Computed values

orthorhombic Mo2NbSe8V (#25) by GGA-PBEsol → magnetic moment 0.00 μB/atom
rhombohedral Al4Co3 (#160), (11-20) facet, 6.8 Å thin film by WC → magnetic moment 0.51 μB/atom
Cu3Au-type InNi3, (311) facet, 5.6 Å thin film by GGA-PBEsol → magnetic moment 0.21 μB/atom
rhombohedral CrLa2O6Zn (#148), (11-20) facet, 8.3 Å thin film by HSEsol → magnetic moment 0.20 μB/atom
orthorhombic CuMoO4 (#63) by HSE03 → magnetic moment 0.17 μB/atom
trigonal Br6Li2Ru (#162), free-standing 2D crystal, number of layers: 2 by LDA → magnetic moment 0.22 μB/atom
rhombohedral BaF6V (#148) by GGA-PBEsol → magnetic moment 0.12 μB/atom
tetragonal CoGaGe (#129), (100) facet, 3.9 Å thin film by GGA-PBEsol (remark: doubtful) → magnetic moment 0.00 μB/atom
tetragonal AsSU (#129), (100) facet, 7.6 Å thin film by HISS → magnetic moment 0.80 μB/atom
monoclinic Co3Ni6Pd (#11), (010) facet, 5.2 Å thin film by HSE → magnetic moment 1.18 μB/atom
Co3Pd2Ni3 (R3m), (11-20) surface, 3.8 Å film by r²SCAN → magnetic moment 1.18 μB/atom
trigonal BaFeO9Sn2Sr2 (#164) by HSE → magnetic moment 0.27 μB/atom
monoclinic CoNiPd (#12) by r2SCAN+rVV10 → magnetic moment 1.02 μB/atom
hexagonal Cu3SiTi2 (#194) by LDA → magnetic moment 0.00 μB/atom
tetragonal Fe2Mn4Ni3Pt (#99), (110) facet, 4.0 Å thin film by HISS → magnetic moment 2.73 μB/atom
tetragonal Co2SnU2 (#127), (100) facet, 10.8 Å thin film by LDA → magnetic moment 0.19 μB/atom